First-principles data

- gaseous Er(iPr-guan)3, from the crystal with space group P-1, 2 formula units per primitive cell: rev-vdW-DF2 net dipole moment 0.02 D, average length of the Er–N bonds 2.355 Å
- F on O's site in amorphous In-Zn oxide (In:Zn = 2:1), mean over sites: DFT-HSE06 (remark: a learned potential made the glass; not checked against measurements; only 8 of 16 sites gave a value; some sites trap no further electrons; some of its traps are shallow in r2SCAN, and may ionise in a larger cell) transition level (1+/1-) below Ec -1.10 eV
- gas-phase ion-pair formation e⁻ + Si(iBu)F2 → Si(iBu)F⁺ + F⁻ + e⁻: PBE0-D3(BJ)//ωB97X-D3(BJ) (remark: not checked against measurements) thermodynamic energy threshold E_thr at 0 K 9.94 eV
- interstitial O in amorphous In-Ga-Zn oxide (In:Ga:Zn = 2:1:1), at a site where it rests at charge 0 as a peroxide ion, with O bonded to In at 2.25 Å, In at 2.34 Å, and O bonded to In at 2.23 Å, In at 2.29 Å, In at 2.30 Å, Fermi level at the conduction band minimum, against ½O2: HSE06 (relaxed in HSE06) (remark: a learned potential made the glass; not checked against measurements, and a related check on crystals missed; one site in one model; a lower form of another sort isn't counted) energy of formation for charge state -1 0.47 eV
- a-InGaZnO (In:Ga:Zn = 3:1:1), O atom (bonded to 1 In, 1 Ga and 1 Zn; 3.91 Å from the defect) at an O vacancy holding one H (charge +1; as H on metal; the missing O was bonded to 3 In; nearest metals In at 2.1 Å, In at 2.1 Å, In at 2.1 Å, Ga at 3.5 Å and In at 3.8 Å): DFT-r2SCAN (remark: not checked against measurements; a learned potential made the glass; without the cell's charged background, about 0.2 eV higher per unit of positive charge; with the core hole its sign may differ) ΔEB(O 1s, initial state) with respect to the pristine-film O average 0.29 eV, initial-state O 1s core-level binding energy shift relative to the same atom in the defect-free structure 0.05 eV
- Si-Ge bond oxidation in an aqueous medium with H₂O₂ as the oxidizing agent (SiGe represented by a Si(GeH₃)₂F-GeH₃ cluster), with 3 extra water molecules treated explicitly, 1 mol L⁻¹ etchant, oxidation via a multistep mechanism: PBE0-D3(BJ)/SMD//B3LYP-D4 (remark: this method missed its lab check; ωB97M-V's barriers for Ge and SiGe are far above those from measured etch rates) ΔG‡ at 25 °C (maximum rise in G from the reactants or any prior minimum) 84.2 kJ/mol, decadic logarithm of the Eyring–Polanyi rate per bond in s⁻¹ at 25 °C with etchant at 1 mol dm⁻³ -2.0
- gaseous AgCl(CO)⁻, doublet, anion of: carbonylchlorosilver: ωB97X-D3(BJ) d(Ag–Cl) 2.378 Å, d(Ag–C) 2.106 Å, C–Ag–Cl valence angle 172 degrees
- gas-phase electron-impact dissociative ionization CH₂F + e⁻ → F⁺ + CH₂ + 2e⁻: B2GP-PLYP-D3(BJ)//ωB97X-D3(BJ) (remark: not checked against measurements) thermodynamic energy threshold E_thr at 0 K 22.45 eV
- otherwise H-covered (0001) surface of 4H-SiC, reaction B(CH3)3(g) → B(CH3)2* + CH3* (dissociative adsorption) at two neighbouring top atoms (bare Si and bare Si), cell cross-section 0.98 nm² parallel to the surface: r2SCAN+rVV10 (remark: not checked against measurements; its electronic state is in doubt) adsorption energy before reaction (negative if bound) -0.71 eV, reaction energy relative to the separated reactants -2.59 eV
- the gas-phase reaction MoCl3 → MoCl2 + Cl: rev-vdW-DF2//PBE0-D3(BJ) reaction enthalpy at 298 K 411.8 kJ/mol
- alpha-quartz silica, complex of interstitial F and a Mg substitutional on Si, charge -2, spin 1/2, about C1 symmetry, nucleus: O with 2 Si at 1.59 to 1.69 Å, 2.34 Å from the atom with the most spin: DFT-HSE06 principal component of A(¹⁷O) with the smallest absolute value -1.76 MHz, intermediate-magnitude principal value of the ¹⁷O hyperfine tensor -1.92 MHz, ¹⁷O HFC principal value Aii (greatest in magnitude) -31.3 MHz, core-polarization contribution to the ¹⁷O isotropic hyperfine coupling constant 7.67 MHz
- Cl₂ on a hydroxylated hexagonal La₂O₃(0001) slab with 10.0 surface OH per nm², coverage 0.83 per nm², reacted: split into 2 × Cl (on La), 1 Cl-Cl bond opened: rev-vdW-DF2//r2SCAN+rVV10 (remark: not checked against measurements; one of several forms of this termination; the surface is metastable, as it has a lower form; other products may be lower) reactive chemisorption energy, gas-phase reference (negative = exothermic) -1.83 eV
- fluorinated rutile SnO2(110), with 9.3 F per nm², reaction SnCl2* + F* + SiCl4(g) → SnCl3* + SiFCl3(g) at a top Sn atom (originally bonded to 5 O and 1 F), 1.29 nm² cell: rev-vdW-DF2//r2SCAN+rVV10 (remark: not checked against measurements; a state may be metastable; sensitive to the slab's thickness) reaction energy of ligand uptake -0.67 eV
- bare Ir(111), surface Ir atom (bonded to 9 Ir, and to Al of the adsorbate; level with the adsorbate-free surface's top heavy atom) beside intact adsorbed AlMe2Cl, coverage 0.98 per nm²: RPBE ΔSCF on r2SCAN+rVV10 geometries (remark: its lab check passed, but had no case like this; partly dissociated, with a bond stretched by over 18%) Ir 4f7/2 binding energy (referenced to the Fermi level, calibrated to one measured line) 60.30 eV, Ir 4f7/2 chemical shift referenced to the substrate's own Ir 4f7/2 line -0.51 eV
- β-silicon nitride (P6₃/m), Ag substitutional on Si, global-minimum configuration found for each charge state: DFT-HSE06 (remark: the supercell may bias an open shell's anisotropy; not checked against measurements) change in defect formation energy at -1.5% volumetric strain under hydrostatic deformation, charge state -2, Fermi level at the VBM 347 meV, change in defect formation energy at +1.5% volumetric strain under hydrostatic deformation, charge state -2, Fermi level at the VBM -349 meV, change in defect formation energy at -2% biaxial strain in the (001) plane for charge state -2, with the Fermi level at the VBM 574 meV, change in defect formation energy at +2% biaxial strain in the (001) plane for charge state -2, with the Fermi level at the VBM -681 meV, E_form(ε = -1%) − E_form(ε = 0), uniaxial σ ∥ [100], q = -2, EF = EV, lowest-energy orientation -7 meV, E_form(ε = +1%) − E_form(ε = 0), uniaxial σ ∥ [100], q = -2, EF = EV, lowest-energy orientation -163 meV
- iPr-amd adsorbed on Co(0001), iPr-amd: N,N'-diisopropylacetamidinate: RPBE//rev-vdW-DF2 (remark: the same calculation in rev-vdW-DF2 missed its lab check) formation energy referenced to gas-phase CH₄, NH₃ and H₂ 9.09 eV
- a-HfO₂ slab with 6.7 surface OH per nm², (cyclopentadienyl)tris(dimethylamido)hafnium adsorbed on a full inhibitor layer of 3-hexyne (bound by hexyne + H* → C6H11*; 2.5 per nm²), cell footprint 1.19 nm²: rev-vdW-DF2//r2SCAN+rVV10 (remark: not checked against measurements; one patch of a glass that a learned potential made) molecular E_ads, negative for exothermic adsorption -0.69 eV
- chd adsorbed on Rh(111) precovered with 1.9 acac per nm², 1.57 nm² cell, acac: acetylacetonate, chd: 1,3-cyclohexadiene: r2SCAN+rVV10//rev-vdW-DF2 (remark: the same calculation in rev-vdW-DF2 missed its lab check on clean surfaces; the slab's lower magnetic state isn't used) adsorption energy, with more negative values meaning stronger binding -2.41 eV
- amorphous indium-gallium oxide (1:5 In:Ga), O atom (bonded to 1 In and 3 Ga at 1.98 to 2.29 Å), pristine, quenched model 1: DFT-r2SCAN (remark: such values missed their lab check; a learned potential made the glass; the sign means little, as η is near 1) ¹⁷O C_Q -0.82 MHz, quadrupolar asymmetry parameter ηQ 0.99
- CH3O adsorbed on Ni(111): optB88-vdW//rev-vdW-DF2 (remark: the same calculation in rev-vdW-DF2 missed its lab check) formation energy referenced to gas-phase CH₄, H₂O and H₂ 0.45 eV
- AlCl* + H* → Al* + HCl* on the Al-terminated RuAl(100) surface: rev-vdW-DF2 (remark: this method puts whole depositions too far uphill) energy of reaction with all species adsorbed separately 1.73 eV
- Si(001)-2×1 with all other surface sites capped by H, band of the antisymmetric deformation of GeH3 bonded to Si (one mode per cell) at the reacting site after the step Ge2H6(g) → GeH3* + GeH3* (at neighbouring atoms of two dimers in one row (bare Si and bare Ge)), cell covering 2.4 square nanometres: DFT-PBEsol (remark: not checked against measurements; the product may have lower forms; rough, from few k-points) absolute IR intensity A per cell (E ∥ surface, both directions summed) 78 km/mol
- clean (110) surface of molybdenum, Mo(CO)6 adsorbed on a full inhibitor layer of HCOOH (bound by HCOOH → CHO2* + ½ H2; 7.2 per nm²), less one molecule per cell,, cell footprint 1.54 nm²: transition-state theory on rev-vdW-DF2//r2SCAN+rVV10 (remark: not checked against measurements; with estimated vibrations) kB T² d ln k_des/dT for molecular desorption at 250 °C 0.69 eV, log10 of the molecular desorption rate constant in s⁻¹ at 150 °C 10.8, log10 of the molecular desorption rate constant in s⁻¹ at 250 °C 12.4
- HfO₂ on SiO₂ (both amorphous), O atom (bonded to 1 Si at 1.61 Å and 1 Hf at 1.94 Å with an angle of 135°; 2.8 Å from the defect's centre; 0.4 Å into the amorphous SiO2 from the interface) at an O vacancy (charge 0; 0.3 Å into the amorphous HfO2 from the interface) in a stack: HSE06 ΔSCF (remark: atoms' shifts narrowly missed their lab check; one small model of the interface) O 1s core-level shift (CLS) referenced to the same atom in the defect-free cell -0.17 eV
- single Mg adatom on a free-standing h-BN monolayer containing a divacancy, activated state for permeation through the membrane: r2SCAN+rVV10 energy penalty for distorting the sheet 1.11 eV
- ZrO₂ in the tetragonal P42/nmc structure with Cr replacing 6.25% of the cations, charge-balanced by vacancies on 1.56% of the O sites, fully relaxed, single Zr₃₀Cr₂O₆₃ SQS: r2SCAN+rVV10 (remark: not checked against measurements) arithmetic mean of the Voigt and Reuss bulk moduli 174 GPa, polycrystalline shear modulus in the Hill approximation 62 GPa
- gas-phase dissociative ionization e⁻ + i-C3F7I → CF3CFI⁺ + CF3 + 2 e⁻, parent molecule: heptafluoro-2-iodopropane: PBE0-D3(BJ)//ωB97X-D3(BJ) thermodynamic energy threshold E_thr at 0 K 12.10 eV
- Ti₂InC MAX phase: DFT-r2SCAN (remark: not checked against measurements) G/A (ballistic) across (0001) 0.142 ×10¹⁵ S/m², G/A (ballistic) across (101̄0) 0.466 ×10¹⁵ S/m², G/A (ballistic) across (112̄0) 0.437 ×10¹⁵ S/m², G/A (ballistic) across (101̄1) 0.460 ×10¹⁵ S/m², orientation-averaged ballistic conductance per unit area 0.379 ×10¹⁵ S/m²
- Ba-substituted polar orthorhombic HfO₂ with Ba on 9.38% of cation sites and 4.69% of the O sites vacant to compensate it, fully relaxed, single Hf₂₉Ba₃O₆₁ SQS: HSE06 on r2SCAN+rVV10 geometries (remark: not checked against measurements; a more distorted form of the stress-free polar phase is lower) calculated band-gap energy (counting any defect levels) 5.06 eV
- atomic B on the Ru(0001) surface, 1.7 B atoms/nm², most stable site: rev-vdW-DF2 (remark: this method missed its lab check on pure metals) boron adsorption energy ΔE_ads referenced to BH₃(g) − 3/2 H₂(g) (negative values are exothermic) -1.11 eV
- bimolecular gas-phase exchange TiBr₄ + Al(CH₃)₃ → Ti(CH₃)Br₃ + Al(CH₃)₂Br: r2SCAN-D4//ωB97X-D3(BJ) (remark: not checked against measurements) H(TS) − ΣH(isolated starting reactants) at 298 K for step 2 of 2 on the singlet path 2.1 kJ/mol
- C (Fd-3m), Re on C's site, in its lowest form at each charge: DFT-r2SCAN V_rel (q = 0) 14.8 Å³, min. slope of formation energy vs. (001) biaxial tensile strain across orientational variants of the defect, charge 0 -769 meV/%, maximum dE_f/dε over defect orientations for biaxial tensile strain in the (001) plane, charge state 0 -689 meV/%, minimum ∂E_form/∂ε over orientations, uniaxial tension along [110] with lateral relaxation, charge state 0 -379 meV/%, dE_f/dε for uniaxial stress ∥ [110] (ε > 0 in tension, q = 0, max. over orientations) -340 meV/%